| Crystal | Symmetry | Case | Theory | Remark | Result |
|---|---|---|---|---|---|
| tetragonal KNbO3 | - | Nb-site Cr (Cr_Nb), x_Cr = 16.7% | DFT (r2SCAN) | - | mean distance from the doped site to its 6 nearest neighbours 1.958 Å |
| Pb2CdSnTe4 | P2/m | Te-site As (As_Te) (next to 1 Cd, 3 Pb and 2 Sn), x_As = 6.25% | DFT (r2SCAN) | - | mean distance from the doped site to its 6 nearest neighbours 2.976 Å |
| Mg5ZnO6 | P4/mmm | Au substituting for Zn, 1 in 4 | DFT (r2SCAN) | - | mean distance from the doped site to its 6 nearest neighbours 2.277 Å; change in volume per atom 2.113 % |
| wolframite-type InVO4 | P2/c | P substituting for In, 1 in 4 | DFT (r2SCAN) | - | mean distance from the doped site to its 6 nearest neighbours 2.032 Å; change in volume per atom 5.650 % |
| ZrMo2O8 | C2/m | Zr-site Hf (Hf_Zr), site fraction 1/4 | r2SCAN+rVV10 | - | mean distance from the doped site to its 6 nearest neighbours 2.061 Å |
| wolframite-type ScTaO4 | P2/c | Sc-site Hf (Hf_Sc), site fraction 1/4 | DFT (r2SCAN) | doubtful | mean distance from the doped site to its 6 nearest neighbours 2.091 Å; change in volume per atom 0.878 % |
| TaN | P-62m | Ta-site Ni (Ni_Ta) (6-fold site), site fraction 1/18 | DFT (r2SCAN) | doubtful: a label or description may not fit the structure that was computed | mean distance from the doped site to its 6 nearest neighbours 2.255 Å |
| cubic RbNiF3 | Pm-3m | Li substituting for Ni, 1 in 6 | DFT (r2SCAN) | doubtful: the run may have ended in a false, metastable or unconverged electronic or spin state | mean distance from the doped site to its 6 nearest neighbours 2.136 Å |
| CrMo2CN2 | P-6m2 | S substituting for N, 1 in 8 | DFT (r2SCAN) | - | mean distance from the doped site to its 6 nearest neighbours 2.293 Å |
| CaInGaF6 | P312 | In-site Mg (Mg_In), x_Mg = 25% | DFT-PBEsol | - | mean distance from the doped site to its 6 nearest neighbours 2.053 Å; change in volume per atom -6.137 % |
| MnHfF6 | R-3 | Hf-site Ta (Ta_Hf), site fraction 1/4 | DFT (r2SCAN) | doubtful | mean distance from the doped site to its 6 nearest neighbours 1.984 Å |
| cubic SrTiO3 | Pm-3m | Ca substituting for Ti, 1 in 8 | DFT (r2SCAN) | doubtful: the cell's symmetry or starting geometry may have kept it from a lower structure | mean distance from the doped site to its 6 nearest neighbours 2.131 Å |
| spinel Ni2GeO4 | - | Ni-site Se (Se_Ni), x_Se = 25% | DFT (r2SCAN) | doubtful: the cell's symmetry or starting geometry may have kept it from a lower structure | mean distance from the doped site to its 6 nearest neighbours 2.287 Å; change in volume per atom 23.44 % |
| MgO | - | Mg-site Te (Te_Mg), site fraction 1/27 | hybrid DFT (HSE06) | - | mean distance from the doped site to its 6 nearest neighbours 2.347 Å; change in volume per atom 4.396 % |
| Ba3ScPb2O9 | P-3m1 | Pb-site Cd (Cd_Pb), site fraction 1/4 | DFT (r2SCAN) | doubtful | mean distance from the doped site to its 6 nearest neighbours 2.129 Å |
| CaAsSe3 | P1 | I substituting for Se (site 4 of 6), 1 in 18 | DFT (r2SCAN) | doubtful: the cell, or its vacuum, may be too small for this result | mean distance from the doped site to its 6 nearest neighbours 3.281 Å |
| Ba6Ni5O15 | R32 | Ni-site Ga (Ga_Ni) (site 2 of 3), site fraction 1/5 | DFT (r2SCAN) | - | mean distance from the doped site to its 6 nearest neighbours 2.043 Å; change in volume per atom 0.574 % |
| W3Mo3Cr2N8 | P3m1 | Mo-site Sn (Sn_Mo) (site 2 of 3), x_Sn = 16.7% | DFT-PBEsol | doubtful: the cells may differ in a second way, such as a distortion that only some of them made, so their differences needn't come from the stated change | mean distance from the doped site to its 6 nearest neighbours 2.611 Å |
| ZrTiV2N4 | R3m | Ni substituting for V (site 1 of 4), 8.33% Ni | DFT-PBEsol | doubtful: the cells may differ in a second way, such as a distortion that only some of them made, so their differences needn't come from the stated change | mean distance from the doped site to its 6 nearest neighbours 2.195 Å |
| elpasolite Rb2NaNiF6 | - | Ni-site Pt (Pt_Ni), site fraction 1/4 | DFT (r2SCAN) | - | mean distance from the doped site to its 6 nearest neighbours 1.939 Å |
| SrBi2O6 | P-31m | Bi-site Hf (Hf_Bi), site fraction 1/6 | DFT (r2SCAN) | doubtful | mean distance from the doped site to its 6 nearest neighbours 2.091 Å |
| ferroelectric LiNbO3 | - | Li-site Cu (Cu_Li), site fraction 1/8 | DFT (r2SCAN) | doubtful: a label or description may not fit the structure that was computed | mean distance from the doped site to its 6 nearest neighbours 2.386 Å |
| cation-ordered rocksalt Li3NbO4 | - | Li-site Pb (Pb_Li), site fraction 1/12 | DFT (r2SCAN) | - | mean distance from the doped site to its 6 nearest neighbours 2.439 Å; change in volume per atom 11.58 % |
| rock-salt AgBr | Fm-3m | O substituting for Br, 1 in 16 | DFT (r2SCAN) | - | mean distance from the doped site to its 6 nearest neighbours 2.362 Å; change in volume per atom -2.850 % |
| In6GaSb7 | C2/m | Zn substituting for In (site 1 of 3), 1 in 18 | DFT (r2SCAN) | doubtful: a label or description may not fit the structure that was computed | mean distance from the doped site to its 6 nearest neighbours 2.958 Å |
| wolframite-type NiMoO4 | - | Ni-site Pd (Pd_Ni), site fraction 1/4 | DFT (r2SCAN) | doubtful: a missing or small moment may come from starting with too little spin, or none | mean distance from the doped site to its 6 nearest neighbours 2.105 Å |
| Mg2Mo3O8 | P6_3mc | Mo-site Sr (Sr_Mo), site fraction 1/6 | DFT (r2SCAN) | - | mean distance from the doped site to its 6 nearest neighbours 2.311 Å |
| Ca6VO8 | Fm-3m | Ca-site Cu (Cu_Ca), site fraction 1/12 | DFT-PBEsol | - | mean distance from the doped site to its 6 nearest neighbours 2.370 Å; change in volume per atom -1.253 % |
| AgSbTe2 | Fd-3m | Te-site Cl (Cl_Te), x_Cl = 6.25% | DFT (r2SCAN) | doubtful: the k-mesh, or the interpolation on it, may be too coarse | mean distance from the doped site to its 6 nearest neighbours 3.027 Å; change in volume per atom -0.197 % |
| inverse spinel NiCo2O4 | Imma | Co-site Zn (Zn_Co) (6-fold site), site fraction 1/8 | DFT (r2SCAN) | - | mean distance from the doped site to its 6 nearest neighbours 2.055 Å |